Computed values

When ZrSi2N4 (R3m) is calculated with HSE06, the calculated band gap is 3.3 eV.
We ran PBE on a free-standing 2D crystal of InSe (uniaxial strain εyy = +0.8%, y in-plane and ⊥ shortest lattice vector) and found that its calculated band gap is 1.3 eV.
When cubic perovskite KMgF₃ (Pm3̄m) ((001) biaxial strain, ε = +3.6%) is calculated with PBE0@PBE, the calculated band gap is 9.6 eV.
We ran HSE06@PBE on CaZrO₃ (P4mm) and found that its calculated band gap is 5.2 eV.